crystal, space group, case, method, remark, result
ferroelectric lithium metatantalate, "R3c, No. 161", "Ru dopant on a Li site, 1 out of 8", optB88-vdW, doubtful, net spin moment of the cell 0.002 μB; largest spin moment on one atom 0.001 μB
CaPtF6, R-3, "Al substituting for Pt, 1 in 4", r2SCAN+D3(BJ), -, net spin moment of the cell 1 μB; largest spin moment on one atom 0.138 μB
CdCN2, R-3m, "Cr substituting for Cd, 1 in 8", PBEsol+U, -, net spin moment of the cell 4.002 μB; largest spin moment on one atom 3.804 μB
CdHg2S3, "I-4m2, No. 119", "neutral Hg vacancy, 30-atom host supercell", r²SCAN, "doubtful: the moment doesn't fit the electron count, so bands are partly filled on this k-mesh", net spin moment of the cell 0.862 μB; largest spin moment on one atom 0.076 μB
Ca2Ru3O8, "P1, No. 1", "F dopant on an O site (site 7 of 8), 1 out of 16", r²SCAN, -, net spin moment of the cell 7 μB; largest spin moment on one atom 1.308 μB
Ba3LaRu2O9, "P6_3/mmc, No. 194", "Re dopant on a Ru site, 1 out of 4", HLE16, "doubtful: the moment doesn't fit the electron count, so bands are partly filled on this k-mesh", net spin moment of the cell 7.405 μB; largest spin moment on one atom 1.845 μB
chalcopyrite CuBSe2, -, "Pt dopant on a Cu site, 1 out of 10", GGA-PBEsol, "doubtful: the moment doesn't fit the electron count, so bands are partly filled on this k-mesh", net spin moment of the cell 0.554 μB; largest spin moment on one atom 0.179 μB
hafnium germanate, "C2/c, No. 15", "Ta dopant on a Hf site, 1 out of 4", r²SCAN, -, net spin moment of the cell 1 μB; largest spin moment on one atom 0.743 μB
SrMnSn, "P4/nmm, No. 129", "neutral Sn self-interstitial, 24-atom host supercell", r2SCAN+rVV10, -, net spin moment of the cell 0.065 μB; largest spin moment on one atom 4.279 μB
Li2MgTiO4, "I-4m2, No. 119", "neutral O vacancy (6-fold site), 40-atom host supercell", LDA, "doubtful: the moment doesn't fit the electron count, so bands are partly filled on this k-mesh", net spin moment of the cell 1.109 μB; largest spin moment on one atom 0.215 μB
pyrite-type platinum dinitride, -, "vanadium dopant on a Pt site, 1 out of 8", MN15, doubtful, net spin moment of the cell 1 μB
manganese disulphide, -, "neutral S vacancy in a sheet, 36-atom host supercell", mBEEF, -, net spin moment of the cell 38 μB; largest spin moment on one atom 3.639 μB
NiAs-type magnesium telluride, -, "Rh dopant on a Mg site, 1 out of 18", r²SCAN, -, net spin moment of the cell 0.996 μB; largest spin moment on one atom 0.721 μB
KAuTe, "P6_3/mmc, No. 194", "Pb dopant on an Au site, with 12.5% lead", MS0, "doubtful: the moment doesn't fit the electron count, so bands are partly filled on this k-mesh", net spin moment of the cell 0.555 μB; largest spin moment on one atom 0.129 μB
Sr8AuAs5, I-4, "La substituting for Sr (site 2 of 2), 1 in 16", r²SCAN, -, net spin moment of the cell 1 μB
RbO3I, "R3m, No. 160", "Ba dopant on a Rb site, with 14.3% barium", r²SCAN, doubtful, net spin moment of the cell 0.329 μB; largest spin moment on one atom 0.025 μB
monoclinic gallia, -, "Fe dopant on a Ga site (6-fold site), 1 out of 16", PBEsol+U, -, net spin moment of the cell 5 μB; largest spin moment on one atom 4.186 μB
Cu5ZnO8, "F-43m, No. 216", "neutral O vacancy (next to 4 Cu), 28-atom host supercell", HSE12, doubtful, net spin moment of the cell 10 μB; largest spin moment on one atom 1.036 μB
Sr3NbFe2O9, P-3m1, "neutral Sr vacancy (site 2 of 2), 45-atom cell", HSE06, -, net spin moment of the cell 25 μB; largest spin moment on one atom 3.932 μB
KCN, Pmmn, "O substituting for N, 1 in 8", GGA-PBEsol, -, net spin moment of the cell 1 μB; largest spin moment on one atom 0.172 μB
tetragonal lanthanum orthovanadate, "I4_1/amd, No. 141", "Sr dopant on a La site, 1 out of 6", r²SCAN, -, net spin moment of the cell 1 μB; largest spin moment on one atom 0.072 μB
Ga7P6As, "R3, No. 146", "neutral Ga vacancy (site 1 of 3), 28-atom host supercell", GGA-PBEsol, "doubtful: the moment doesn't fit the electron count, so bands are partly filled on this k-mesh", net spin moment of the cell 0.671 μB; largest spin moment on one atom 0.074 μB
ordered Sr2PCl0.5Br0.5, "P2/m, No. 10", "neutral P vacancy (site 1 of 2), 32-atom host supercell", r²SCAN, doubtful, net spin moment of the cell 0.000 μB; largest spin moment on one atom 0.000 μB
CaV2O5, "P2_1/m, No. 11", "Ba dopant on a Ca site, 1 out of 4", r2SCAN+D3(BJ), -, net spin moment of the cell 0.000 μB; largest spin moment on one atom 0.768 μB